We ran DFT-PBE on Ta-site W in Nb₃TaC₃ (R3m, rhombohedral) (1 in 4) and found that its substitution energy is 0.97 eV.
We ran DFT-PBE on S substituting for N in Zr2CN (P4/mmm) (1 in 8) and found that its substitution energy is 1.66 eV.
We ran DFT-PBE on O-site N (site 2 of 4) in SnZr₂SrBa₂O₉ (Cmmm, orthorhombic) (1 in 18) and found that its substitution energy is 5.19 eV.
We ran r2SCAN+D3(BJ) on Si-site B (site 2 of 2) in ordered Ge₁.₅Si₁.₅N₄ (C2, monoclinic) (1 in 6) (remark: doubtful: it includes the strain energy of another functional's geometry) and found that its substitution energy is 3.20 eV.
When O-site Cl (site 1 of 3) in Al₂LuScO₆ (P3̄m1, trigonal) (1 in 18) is calculated with SevenNet-0 (machine-learned potential), the substitution energy is 4.52 eV.
We ran DFT-PBEsol on Hg-site Cu (next to 3 Se and 1 Te) in ordered HgSe₀.₅Te₀.₅ (R3m, rhombohedral) (1 in 14) and found that its substitution energy is 0.45 eV.
We ran DFT-PBEsol on Ga-site In in alpha-gallium(III) oxide (R3̄c, rhombohedral) (1 in 16) (remark: doubtful: it includes the strain energy of another functional's geometry) and found that its substitution energy is 1.12 eV.
When Se-site Br in CuBiSeO (P4/nmm, tetragonal) (1 in 8) is calculated with MACE-MPA-0 (machine-learned potential), the substitution energy is -0.50 eV.
We ran MACE-MPA-0 (machine-learned potential) on P-site S (site 3 of 5) in Al₂GaIn₂P₅ (Cm, monoclinic) (1 in 15) and found that its substitution energy is -0.29 eV.
When As substituting for Te (site 1 of 6) in a sheet of BiSb3Te6 (1 in 12) is calculated with DFT-PBE, the substitution energy is 0.94 eV.
We ran vdW-DF-cx on Zn-site Cd (site 2 of 5) in ZnS (zinc sulphide) (Cm, monoclinic) (1 in 15) (remark: doubtful: it includes the strain energy of another functional's geometry) and found that its substitution energy is 0.49 eV.
We ran SevenNet-l3i5 (machine-learned potential) on N-site Ge in InN (indium(III) nitride) (F4̄3m, cubic) (1 in 16) and found that its substitution energy is 2.01 eV.
When In-site Pb in ordered In₀.₅Ga₀.₅N (P4̄m2, tetragonal) (under -0.5% of biaxial strain in the (001) plane (on the ordered crystal's own axes), 1 in 8) is calculated with r2SCAN+rVV10, the substitution energy is 2.44 eV.
We ran DFT-PBE on Sn-site Tl in ordered Sn₀.₁₂₅Ge₀.₈₇₅ (Amm2, orthorhombic) (1 in 4) and found that its substitution energy is 1.01 eV.
When O substituting for N (site 1 of 3) in Hf3CN2 (P2/m) (1 in 8) is calculated with DFT-PBEsol, the substitution energy is -1.22 eV.
We ran TPSS on vanadium-site Ti in VNb₄C₂N₃ (P6̄m2, hexagonal) (1 in 4) (remark: doubtful: it includes the strain energy of another functional's geometry) and found that its substitution energy is -0.17 eV.
When Ga-site Cd in GaAlIn₂AsSb₃ (Amm2, orthorhombic) (1 in 4) is calculated with PET-OMAD-S (machine-learned potential), the substitution energy is 0.27 eV.
We ran SevenNet-0 (machine-learned potential) on In substituting for Hg in CdHgTe2 (R3m) (1 in 7) and found that its substitution energy is -0.44 eV.
We ran DFT (LDA) on substitutional As in silicon-III (1 in 32) (remark: doubtful: it includes the strain energy of another functional's geometry) and found that its substitution energy is 0.22 eV.
We ran DFT-PBEsol on Si-site Ge (site 1 of 3) in ordered Hf₀.₂₅Ti₀.₇₅Si₂ (C222, orthorhombic) (1 in 16) and found that its substitution energy is 0.28 eV.
When In-site Cd (site 1 of 3) in ordered In₁.₅Al₀.₅O₃ (R3, rhombohedral) (1 in 12) is calculated with DFT-r2SCAN (remark: doubtful: it includes the strain energy of another functional's geometry), the substitution energy is 3.20 eV.
When Ni-site Co in beta-nickel monoaluminide (1 in 16) is calculated with PET-OMat-S (machine-learned potential), the substitution energy is 0.21 eV.
We ran DFT (LDA) on O-site F in lithium niobite (LiNbO₂) (1 in 16) and found that its substitution energy is 2.18 eV.
When S-site Cl (next to 2 Ga and 1 In) in ordered In₀.₅Ga₀.₅S (Pmn2₁, orthorhombic) (1 in 16) is calculated with DFT-r2SCAN (remark: doubtful: it relaxed to a cell whose proportions differ from the given one's by over 8%), the substitution energy is 0.94 eV.